DFT results

| Formula | Method | Average electron effective mass [m_e] |
|---|---|---|
| carbon dioxide phase III | rVV10 | 0.71 |